Simulation summary

r²SCAN gives interfacial Ga in the Mo(110)/SiO2(0001) coincidence interface (crystalline SiO2, α-quartz structure, O-terminated) (most stable interstitial site, one solute atom per 1.19 nm², matched at 17:6 surface cells, rotated by 4.7°, SiO2 strained by -0.9% and -4.3%) (remark: not checked against measurements; an idealized interface, with no sites tried inside the SiO2; the partner has distorted) an energy change on moving the solute from a substitutional site in bulk Mo to the segregation site of -0.71 eV. r²SCAN gives Fe at the Σ19 (116)[1-10] STGB in bcc Mo (most stable interstitial site, one solute atom per 0.61 nm²) (remark: this method missed its lab check) an energy change on moving the solute from a substitutional site in bulk Mo to the segregation site of -0.33 eV.